Calculated properties

crystal, symmetry, system, method, remark, result
YInAlN3, No. 156, -, PET-MAD-S 1.6+D3(BJ) (machine-learned potential), without LO-TO splitting, highest zone-center phonon frequency 673 cm⁻¹
Ba3Zr2SnO9, No. 123, -, DFT-PBEsol, -, formation energy -3.07 eV per atom
ZrMoCN, P3m1, -1.5% uniaxial strain along [0001], DFT-PBEsol, -, volume 11.3 Å³ per atom
ZnNi2O4, I41/a, -, PBE+U, -, volume 10.2 Å³ per atom
Ca2MoFeSi2, No. 115, P = 1.5 GPa, DFT-PBE, -, net magnetic moment 0.39 μB per atom
GaBCO, -, two-dimensional (2D) nanosheet, DFT-PBE, -, calculated band gap 1.43 eV
GaScO3, R3c, -, DFT-PBE, -, lattice constant a 5.229 Å; lattice constant c 13.96 Å; density 4.902 g/cm³; mean distance to the nearest neighbour 1.980 Å
Ti2ZrMoC4, No. 12, +2.25% isotropic strain within the (001) plane, DFT-r2SCAN, -, calculated band gap 0.00 eV
wurtzite InAs, No. 186, -, PBE+D3, -, lowest optical phonon at the zone centre (negative if imaginary) 37.26 cm⁻¹
stannite-type Ag2ZnGeS4, -, -, DFT-PBE, -, volume 22.0 Å³ per atom
Li4AgCl5, No. 166, +2% uniaxial strain parallel to [11-20], DFT (LDA), -, mean electron effective mass 0.62 electron masses
WPBr, No. 187, -, DFT (LDA), -, density of states within about 0.2 eV of the Fermi level 0.808 states/eV per atom
Sr2RuNbO6, No. 12, +1% uniaxial strain parallel to [010], DFT-PBEsol, -, volume 12.4 Å³ per atom
SnSi4Ge5, I-4, "+1.6% uniaxial strain along [001], other dimensions held", HSE06@PBE, -, calculated smallest direct gap 1.635 eV
HfNbTi2O8, P422, -, DFT-PBE, -, net magnetic moment 0.08 μB per atom
In2AlP2Sb, No. 156, -, revPBE+D3(BJ), -, volume 26.0 Å³ per atom
Zr2Nb3C2N3, No. 160, +2% isotropic strain within the (11-20) plane, DFT-PBEsol, -, "density of states within about 0.2 eV of the Fermi level 0.353 states/eV per atom; energy relative to the unstrained cell 15.53 meV/atom; mean in-plane stress, positive in tension 10.98 GPa"
Ba2LaTaO6, No. 148, +2% isotropic strain within the (0001) plane, DFT-PBEsol, -, calculated band gap 3.41 eV
PdAuAg2, Pmm2, -1% biaxial strain in the (001) plane, r²SCAN+rVV10, "doubtful: the k-mesh, or the interpolation on it, may be too coarse", density of states within about 0.2 eV of the Fermi level 0.283 states/eV per atom; mean Fermi velocity 9.900 10⁵ m/s
Pb3HfTi2Se9, No. 65, -, rSCAN, -, calculated band gap 0.00 eV
FeAl2F9, P-3m1, -, RPBE+U, -, largest spin moment on one atom 4.480 μB
Bi2SbS3, No. 164, -, PET-OMat-S (machine-learned potential), -, formation energy -0.05 eV per atom
Pb2Sc2Se5, No. 156, ordered P3m1 structure with 43% unlike-atom pairs, DFT-PBE, doubtful: it includes the strain energy of another functional's geometry, energy relative to the P-3m1 order with 29% unlike pairs 29.78 meV/atom
AgYSi2O6, No. 123, P = 4 GPa, DFT-PBEsol, -, calculated smallest direct gap 4.118 eV